The reaction 1/2 F2(g) → F(surface) on F-adsorbed Ru(10-10) (θ = 13.1 F/nm², initially adsorbate-free surface) (lateral cell area of 0.92 nm²) was studied in r²SCAN+rVV10 (remark: this method missed its lab check; r2SCAN+rVV10's magnetism here may be an artefact), where its coverage-averaged reaction energy, 0 → this coverage equals -3.25 eV and its mean reaction energy between 8.7 nm⁻² and this coverage equals -2.97 eV.